{"compound": "Ga₄ScAlN₆", "space_group": "#8", "system": "-3.6% uniaxial strain parallel to [001]", "method": "PET-MAD-S 1.6 (machine-learned potential)", "cell volume per atom [Å^3/atom]": 11.5}
{"compound": "HfWTi₂O₈", "space_group": "#115", "method": "CHGNet 0.3.0 (machine-learned potential)", "remark": "without LO-TO splitting", "highest-frequency Γ mode without LO–TO splitting [cm-1]": 527}
{"compound": "TiV₂Si₆", "space_group": "#21", "method": "PET-OMAD-S (machine-learned potential)", "bulk modulus B [GPa]": 161}
{"compound": "CdPbTe₂", "space_group": "#156", "method": "DFT (r2SCAN)", "formation energy [eV/atom]": -0.40}
{"compound": "PbSi3C3Sn", "space_group": "P3m1", "method": "rVV10", "density [g/cm3]": 5.924, "average nearest-neighbor distance [Å]": 2.081, "length of lattice vector a [Å]": 3.161, "c-axis length [Å]": 14.46, "average distance from the Pb site to the atoms in its nearest-neighbour shell [Å]": 2.842}
{"compound": "CdZnTe₂", "space_group": "#115", "system": "(110) plane strained biaxially by -2.4%", "method": "DFT-PBEsol", "harmonic mean of the directional hole effective masses [m_e]": 0.156, "energy relative to the unstrained structure [meV per atom]": 6.082, "mean in-plane stress σ∥ (positive = tensile) [GPa]": -1.343}
{"compound": "Bi₂FeAlO₆", "space_group": "#146", "system": "+0.75% uniaxial strain parallel to [0001]", "method": "MACE-MPA-0 (machine-learned potential)", "remark": "not the ground state", "energy relative to the unstrained structure [meV per atom]": 0.340, "axial stress under uniaxial loading (tensile positive) [GPa]": 1.161}
{"compound": "MgZnO2", "space_group": "P4/mmm", "method": "MACE-MPA-0 (machine-learned potential)", "formation energy [eV/atom]": -2.14}